Computed values

* RaMo(PO4)2 in P-1, No. 2: r2SCAN+U heat of formation -2.68 eV/atom
* TaS4 in P4/mcc, No. 124: r2SCAN meta-GGA heat of formation -0.62 eV/atom